crystal, system, method, remark, "(+1/-1) CTL below the CBM (minimum-energy site for each charge, hydridic H only at -1) [eV]", "thermodynamic (+1/-1) level measured downwards from the conduction band minimum, with the site optimized separately for each charge state [eV]"
interstitial H in amorphous InGaZnO4 of low density (4.75 g/cm³), 168-atom sample no. 3, HSE06, a learned potential made the glass; not checked against measurements; the RPA puts such levels lower in energy, -0.56, -0.40